Simulation summary

MnBr₃ [R-3, #148], AFM stacking of FM (10-10) layers / vdW-DF-cx / theoretical band-gap energy: 0.4 eV
Mn3FeZn2Al2 [Fmmm] / MACE-MPA-0 (machine-learned potential) / average volume per atom: 13 Å³ per atom
TlLuTe₂ [P6₃/mmc, #194], keeping the CsLuTe₂ lattice / CAM-B3LYP+SOC / theoretical band-gap energy: 2.9 eV
InGa2Al3N6 [P3m1], -2.25% biaxial strain in the (0001) plane / PBEsol (remark: doubtful) / mean clamped-ion dielectric constant: 5.587 / n_∞ (orientational average): 2.364
Mg3HfIr8 [P3m1] / MACE-MPA-0 (machine-learned potential) / elastic constant C44: 27.72 GPa / Poisson's ratio (Voigt–Reuss–Hill average): 0.394 / polycrystalline longitudinal sound velocity: 4.280 km/s / speed of sound (shear waves, polycrystal): 1.791 km/s / Θ_D (elastic): 237.5 K
Ba₃La₄O₉ [R3, #146] / evGW0@r2SCAN / theoretical band-gap energy: 4.5 eV
LiYO2 [P4/nmm] / PET-OMat-S (machine-learned potential) / bulk modulus B: 110 GPa
GaB₃N₂P₂, isolated sheet, in-plane uniaxial ε = +2%, ⊥ shortest lattice translation / HSEsol / theoretical E_g (direct): 3.054 eV